First-principles data

formula  space group  method  remark  formation energy per atom [eV per atom]
PdNi5  No. 187  r²SCAN  -  0.1
FeAuNi  No. 107  SCAN  doubtful: it includes the strain energy of another functional's geometry  0.0
Y3CuZn2Al3  No. 189  HSE  -  -0.5
ZrZn2Ga  No. 139  GGA-PBEsol  -  -0.3
LaCu2Zn2  I4/mmm  PET-OMAD-S (machine-learned potential)  -  -0.1
NbMn  No. 221  HSE  -  0.5
NiAgAl4  No. 123  MACE-MPA-0 (machine-learned potential)  -  -0.2
Zr2Ir3Cd2  No. 166  PET-OMat-S (machine-learned potential)  -  -0.5